DFT results

PBE+D3 predicts that a sheet of delta-GaSe (space group P63mc) (3 layers) has an E_vac − E_CBM of 3.93 eV. As measured, GaSe (phase not stated) has an electron affinity of 3.35 eV. PET-OMAD-S (machine-learned potential) predicts that neutral Tiᵢ in TiMoC (space group #156) (27-atom cell, from the pure elements) has an energy of formation of 5.10 eV. PET-OMat-S (machine-learned potential) gives CoNiGeSi (space group Pmm2) (remark: doubtful: it relaxed to a cell whose proportions differ from the given one's by over 8%) an E_f of -0.27 eV per atom. HSE06@PBE gives a (110) slab of C (carbon) (space group #227) (7.5 Å film, hydrogen-capped) a theoretical E_g^dir of 2.942 eV. In experiments on bulk C (diamond, Fd-3m), the smallest direct gap is 7.02 eV (single crystal, 295 K, type IIb, optical). GGA-PBEsol gives a slab model of the (110) surface of FeRh (iron rhodium) (about 8 Å thick) a magnetization M of 2.09 Bohr magnetons per atom. GGA-PBEsol predicts that neutral V_O (site 3 of 6) in SiCO₄ (space group #3) (36-atom cell, from the pure elements) has an energy of formation of 4.96 eV. GGA-PBEsol predicts that neutral V_C (site 1 of 4) in TiSi₃C₄ (space group #160) (32-atom cell) has a mean radial displacement of the defect's first coordination shell (positive outward) of -0.031 Å and a maximum host-atom displacement of 0.184 Å. r²SCAN+rVV10 predicts that a sheet of WMoS3Se (space group Pm) (2 layers) has a theoretical band gap of 1.29 eV. PBEsol+D3(BJ) gives a sheet of BiSbS2I2 (space group Pmc21) (1 layer) an E_vac − E_CBM of 4.46 eV. r2SCAN meta-GGA predicts that a (001) slab of HfGeO₄ (hafnium germanate) (space group #88) (10.6 Å film) has a theoretical E_g^dir of 4.300 eV. GGA-PBEsol gives Mg₄AsBrCl₄ (space group #38) a mean atomic volume of 25.4 Å³ per atom. GGA-PBEsol gives Sn substituting for Ga (next to 4 P) in InGaPSb (space group P3m1) (25% Sn) a theoretical highest occupied to lowest unoccupied eigenvalue gap of 0.000 eV. r2SCAN meta-GGA predicts that Au2CuSn3 (space group P63/mcm) has a N(E) within ~0.4 eV of E_F of 0.333 states/eV per atom. GGA-PBE predicts that a (112̄0) slab of ordered Ta₀.₅Nb₀.₅C (space group #187) (9.0 Å film) has an electron work function of 3.95 eV. GGA-PBE gives the (11-20) surface of TlBiSe2 (space group R-3m) (10.8 Å film) an E_vac − E_CBM of 4.30 eV. GGA-PBEsol gives a (112̄0) slab of CuAl (space group #166) (5.5 Å film) a surface energy γ of 1.36 J/m^2.